Calculations on Ta2NbVO10 (Pm) with r²SCAN yield a mh* (harmonic average over directions) of 2.664 m_0.

Calculations on BiCrS2Br2 (Pmm2) with rev-vdW-DF2 yield a magnetization M of 0.50 μB/atom.

Calculations on Fe3Ag (Pm-3m) with GGA-PBEsol yield a V/N of 12.6 A^3/atom.

Calculations on SnCO4 (C2) with SevenNet-0 (machine-learned potential) yield a V/N of 14.1 A^3/atom.

With SevenNet-l3i5 (machine-learned potential), we obtain for ordered Hf0.5Ti0.5C (Pmmn) (under biaxial strain of +1.5% in the (010) plane) a strain energy of 8.874 meV atom⁻¹ and a mean in-plane stress σ∥ (positive = tensile) of 8.023 GPa.

With GGA-PBE, we obtain for Pt3PdSi4 (Pm) a near-Fermi-level density of states (DOS, window half-width ≈ 0.2 eV) of 0.247 states/eV per atom.

With HSE06@PBE, we obtain for MgCdZnS3 (P3m1) a computed smallest direct gap of 2.563 eV.

With rev-vdW-DF2, we obtain for Ge3Br2I4 (P-3m1) (under biaxial strain of +2% in the (0001) plane) a relative change in the (0001) interplanar spacing of -1.588 %.